Simulation summary

Formula, Space group, Case, Method, Remark, Result
interstitially incorporated Ag in amorphous Na2Si2O5, -, "q = +2 e, Fermi level in mid-gap, arithmetic mean over the global-minimum sites of the cells", PBEsol on r2SCAN geometries, not checked against measurements; a learned potential made the glass, formation energy with μ_Ag = E(bulk Ag) 3.84 eV; solution energy referenced to the isolated Ag atom 0.75 eV
amorphous SiO2 with one OH group to six Si (modelled as Si36O75H6), -, "one Ar atom, at one cell's lowest site, centred 3.29 Å from the nearest atom of the undisturbed glass, closest contact Ar to O 3.30 Å", rev-vdW-DF2 on r2SCAN+rVV10 geometries, not checked against measurements; the glass is a bond-switching model, "insertion energy (from the gas phase, negative when bound) -0.24 eV"
standard-density a-SiO2 network prepared by the bond-switch technique, -, "one Kr atom, most favorable site in one cell, center to nearest glass atom 3.2 Å before insertion, shortest contact after insertion 3.24 Å for Kr–O", r2SCAN on r2SCAN+rVV10 geometries, not checked against measurements; the glass is a bond-switching model, "insertion energy (from the gas phase, negative when bound) -0.04 eV"
interstitially incorporated Au in amorphous Ta50Si20N30, -, "initial guess: largest voids, structure relaxed, mean across sites", PBEsol on r2SCAN geometries, not checked against measurements; a learned potential made the glass; the glass settled further at some sites, formation energy with μ_Au = E(bulk Au) 0.45 eV
interstitially incorporated Ag in amorphous Hf41Si11N48, -, "initial guess: largest voids, structure relaxed, mean across sites", DFT (r2SCAN), not checked against measurements; a learned potential made the glass, formation energy with μ_Ag = E(bulk Ag) 1.08 eV
NiAl, Pm-3m, "interstitial Cl, most stable site, Cl next to 2 Ni and 2 Al, Cl taken from HCl with release of H2", DFT (r2SCAN), "not checked against measurements; the small cell strains the interstitial, raising its energy", solution energy E_sol excluding zero-point energy 6.73 eV; solution energy E_sol including zero-point energy 6.75 eV
Nb2N, P-31m, interstitial Ag, RPBE on r2SCAN geometries, not checked against measurements, heat of solution of Ag from bulk silver 6.62 eV
interstitially incorporated Cu in amorphous Pd80Si20, -, "initial guess: largest voids, structure relaxed, mean across sites", PBEsol on r2SCAN geometries, not checked against measurements; a learned potential made the glass, formation energy with μ_Cu = E(bulk Cu) 0.31 eV
an extra Mg atom in amorphous SiO2 of low density, -, "charge +2, Fermi level at mid-gap, mean over cells' lowest sites", HSE06 on r2SCAN geometries, not checked against measurements; the glass is a bond-switching model, solution energy referenced to the isolated Mg atom -1.76 eV
Ir, #225, "O–vacancy complex, oxygen uptake from gaseous O2 at a site bordered by 3 Ir, counting the cost of creating the vacancy", DFT (r2SCAN), not checked against measurements, solution energy E_sol excluding zero-point energy 1.86 eV; solution energy E_sol including zero-point energy 1.91 eV
one extra Ga atom in phosphosilicate glass whose P:Si atomic ratio is 1:8, -, "net charge 0, mean of per-cell minimum-energy sites", r2SCAN+rVV10 on r2SCAN geometries, not checked against measurements; the glass is a bond-switching model, formation energy with μ_Ga = E(bulk Ga) 2.06 eV; solution energy referenced to the isolated Ga atom -0.97 eV
low-k organosilicate glass (SiCOH) with a 1:1 CH3:Si ratio (Si22C22O33H66 supercell), -, "one He atom, most favorable site in one cell, center to nearest glass atom 2.59 Å before insertion, shortest contact after insertion 2.63 Å for He–H", r2SCAN on r2SCAN+rVV10 geometries, not checked against measurements; the glass is a bond-switching model, "insertion energy (from the gas phase, negative when bound) 0.02 eV"
amorphous sp²-bonded BN, -, "one N2 molecule, at one cell's lowest site, centred 3.06 Å from the nearest atom of the undisturbed glass, closest contact N to N 3.09 Å", r2SCAN on r2SCAN+rVV10 geometries, "not checked against measurements; the glass is a bond-switching model; for the intact gas, which may also react with the glass", "insertion energy (from the gas phase, negative when bound) -0.04 eV"
Si2Ti, #70, "Rh substitutional on Si, chemical potentials bounded by the elemental phases or spontaneous vacancy formation, competing compounds not considered", RPBE on r2SCAN geometries, not checked against measurements, "Rh impurity formation energy in the Ti-rich limit, referenced to bulk Rh 0.04 eV; Rh impurity formation energy in the Si-rich limit, referenced to bulk Rh 0.81 eV"
organosilicate glass (SiCOH) with 25% of the bridging O atoms replaced by CH2 (Si32C16O48H32 supercell), -, "one Cl2 molecule, most favorable site in one cell, center to nearest glass atom 3.21 Å before insertion, shortest contact after insertion 2.70 Å for Cl–O", PBE0-D3(BJ) on r2SCAN+rVV10 geometries, "not checked against measurements; the glass is a bond-switching model; for the intact gas, which may also react with the glass", "insertion energy (from the gas phase, negative when bound) -0.57 eV"
"indium interstitial in hydrogenated SiCN glass, 39 at.% hydrogen", -, "net charge 0, mean of per-cell minimum-energy sites", DD-PBE0 on r2SCAN geometries, not checked against measurements; the glass is a bond-switching model, solution energy referenced to the isolated In atom -0.44 eV
interstitially incorporated Be in amorphous Si3N4, -, "net charge 0, mean of per-cell minimum-energy sites", DFT (r2SCAN), not checked against measurements; a learned potential made the glass; the guest binds to a flaw of the glass in some cells, formation energy with μ_Be = E(bulk Be) -0.52 eV; solution energy referenced to the isolated Be atom -4.32 eV
Al2Cu, #140, Si substitutional on Al, optB86b-vdW on r2SCAN geometries, not checked against measurements, "E_sol(Si), μ_Si = E_bulk(Si), μ_Al = E_bulk(Al) 0.41 eV"
interstitially incorporated Mo in amorphous Nb2O5, -, "q = +2 e, Fermi level in mid-gap, arithmetic mean over the global-minimum sites of the cells", DD-PBE0 on r2SCAN geometries, not checked against measurements; a learned potential made the glass, solution energy referenced to the isolated Mo atom -7.22 eV
FSG (SiOF) with 7 at.% F (modeled as Si36F8O68), -, "one triplet O2 molecule, energetically preferred site in one glass model, centered 3.15 Å from the nearest atom of the unperturbed network, closest approach O–O at 3.05 Å", r2SCAN+rVV10, not checked against measurements; the glass is a bond-switching model; the search can miss sites where the gas takes an electron or reacts, "insertion energy (from the gas phase, negative when bound) -0.31 eV; ZPE correction to the solution energy 0.02 eV"
an extra Ir atom in amorphous Ta40W35Si25, -, "relaxed from the largest voids, mean over sites", DFT (r2SCAN), not checked against measurements; a learned potential made the glass; the glass settled further at some sites, formation energy with μ_Ir = E(bulk Ir) -0.47 eV
Ru, P63/mmc, "interstitial Cl, most stable site, Cl next to 6 Ru, Cl taken from HCl with release of H2", DFT (r2SCAN), "not checked against measurements; the small cell strains the interstitial, raising its energy", solution energy E_sol excluding zero-point energy 7.78 eV; solution energy E_sol including zero-point energy 7.81 eV
an extra Sn atom in hydrogenated amorphous silicon carbonitride (SiCN:H) with 39% H, -, "charge +2, Fermi level at mid-gap, mean over cells' lowest sites", PBEsol on r2SCAN geometries, not checked against measurements; the glass is a bond-switching model; the glass settled further in some cells, formation energy with μ_Sn = E(bulk Sn) 3.16 eV; solution energy referenced to the isolated Sn atom -0.41 eV
interstitially incorporated Ru in amorphous Hf2Si2O5N2, -, "net charge 0, mean of per-cell minimum-energy sites", DD-PBE0 on r2SCAN geometries, not checked against measurements; a learned potential made the glass, solution energy referenced to the isolated Ru atom -2.74 eV